PBEsol+SOC run on VPt₂S₆ (R3̄), ferromagnetic finished: magnetic moment per atom = 0.12 Bohr magnetons per atom
DFT-PBEsol run on Fe (Fm3̄m), tetrahedral magnetic structure finished: magnetic moment per atom = 0.00 Bohr magnetons per atom; vs observed: Fe (phase not stated): saturation moment per atom = 2.2 μB (300 K, bulk value)
rMGGAC run on Fe₃Pt₄Al (Pmmm) finished: magnetic moment per atom = 1.32 Bohr magnetons per atom
DFT-HSE06 run on FeCo₃Ni₂ (Amm2) finished: magnetic moment per atom = 1.70 Bohr magnetons per atom
DFT-PBEsol run on Fe₅Co₄Pt (P4/mmm), +3.6% uniaxial strain parallel to [001] finished: magnetic moment per atom = 2.06 Bohr magnetons per atom
DFT-PBEsol run on Y2Ru2O7 (Fd-3m), -3% biaxial strain in the (001) plane, other dimensions held finished: magnetic moment per atom = 0.06 Bohr magnetons per atom
DFT (LDA) run on Cr₂AgS₄ (Fd3̄m), ↑↑↓↓ spin order finished: magnetic moment per atom = 0.00 Bohr magnetons per atom
HISS run on La₂FeGaC (P4/mmm), in the unit cell of Sc₂FeGaC finished: magnetic moment per atom = 0.32 Bohr magnetons per atom
DFT-r2SCAN run on CoPd2Ni9 (P4/mmm) finished: magnetic moment per atom = 0.76 Bohr magnetons per atom
MS0 run on AuNiF6 (P3) finished: magnetic moment per atom = 0.16 Bohr magnetons per atom
MGGAC run on YMnCoGe₂ (I4̄m2) finished: magnetic moment per atom = 0.85 Bohr magnetons per atom
DFT-PBEsol run on B2 CuTi finished: magnetic moment per atom = 0.44 Bohr magnetons per atom
DFT-HSE06 run on BaFeS₂O₈ (P3̄m1), +1.5% uniaxial strain parallel to [0001] finished: magnetic moment per atom = 0.33 Bohr magnetons per atom
HSE06+D3(BJ) run on NpOI (P4/nmm) finished: magnetic moment per atom = 1.33 Bohr magnetons per atom
DFT-PBEsol run on VPd₃ (Fmmm), (001) biaxial strain, ε = -1% finished: magnetic moment per atom = 0.00 Bohr magnetons per atom
HISS run on RuAl₄Ni₅ (P3m1) finished: magnetic moment per atom = 0.38 Bohr magnetons per atom